Simulation summary

- MgCu3Al2 [P4/mmm]: r2SCAN free-carrier plasma frequency 6.84 eV, rms Fermi velocity ⟨v_F²⟩^(1/2) 10.2 ×10⁵ m/s, bulk resistivity × electron mean free path 11.4 ×10⁻¹⁶ Ω m², ω_p,min 6.57 eV, plasma frequency along the direction where it is highest 6.97 eV, product of bulk resistivity and mean free path (ρ_0λ) along the optimal axis 10.9 ×10⁻¹⁶ Ω m²
- ScCoRh2C [P4/mmm]: r2SCAN free-carrier plasma frequency 1.73 eV, rms Fermi velocity ⟨v_F²⟩^(1/2) 2.22 ×10⁵ m/s, bulk resistivity × electron mean free path 38.8 ×10⁻¹⁶ Ω m², ω_p,min 1.71 eV, plasma frequency along the direction where it is highest 1.77 eV, product of bulk resistivity and mean free path (ρ_0λ) along the optimal axis 35.7 ×10⁻¹⁶ Ω m²